Within r²SCAN, MoRh<sub>2</sub>Cu (I4/mmm) is found to have an interband ε2 (0.5 eV) of 31, an interband ε2 (0.75 eV) of 35, an interband ε2 (1 eV) of 46, an interband ε2 (1.25 eV) of 51, an interband ε2 (1.5 eV) of 38 and an interband ε2 (2 eV) of 35.
CsCl-type LaTl (Pm-3m) was studied in r²SCAN, where its interband ε2 (3 eV) equals 7.7 and its interband ε2 (5 eV) equals 10.
Y2Ni3 (Fdd2) was studied in r²SCAN, where its interband ε2 (3 eV) equals 14 and its interband ε2 (5 eV) equals 5.7.
Y2Ir2Ge (C2/c) was studied in r²SCAN, where its interband ε2 (3 eV) equals 14 and its interband ε2 (5 eV) equals 8.6.